Task: estimate the PBEsol result for AuCuGa2O4 (gold copper gallium oxide) [P-6m2, hexagonal] (remark: without LO-TO splitting).
Answer: ω_max(Γ) 727 cm-1

Q: What does SevenNet-0 (machine-learned potential) give for strontium orthogermanate [Fddd, orthorhombic]?
A: The formation energy from the elements is -2.56 eV/atom.

Task: estimate the LDA result for KNaAg2C4N4 [P2/m, monoclinic] (under 2 GPa pressure).
Answer: calculated energy gap 2.09 eV

Q: What does MS2 give for BiSbIn2O6 [Pmn21, orthorhombic] (+2% strain along [001], no Poisson relaxation)?
A: The calculated smallest direct gap is 2.125 eV.

Q: What does r2SCAN give for intermetallic V2MoRh [P4/mmm, tetragonal]?
A: The formation energy from the elements is -0.26 eV/atom.

Q: What does PET-MAD-S 1.6 (machine-learned potential) give for AlY2Sc [P4/mmm] (remark: doubtful: it relaxed to a cell whose proportions differ from the given one's by over 8%; without LO-TO splitting)?
A: The ω_max(Γ) is 238 cm-1.

Q: What does HSE06 give for Sn3SiGe3C3 [Cm]?
A: The average volume per atom is 17.4 Å³/atom.

Task: estimate the optB88-vdW result for BaSeSO6 [R3, rhombohedral].
Answer: electron effective mass m* 1.62 m₀

Task: estimate the HSE06 result for ordered In0.8Al0.2Sb [R3m, rhombohedral].
Answer: average volume per atom 33.9 Å³/atom

Q: What does HSE06 give for CsK2BiF6 [R3]?
A: The calculated smallest direct gap is 6.266 eV.

Task: estimate the r2SCAN result for Pt2Pd2Cd [Immm].
Answer: average volume per atom 15.8 Å³/atom

Q: What does HSE06 give for B3N2As [P3m1] (at 2 GPa)?
A: The calculated energy gap is 0.00 eV.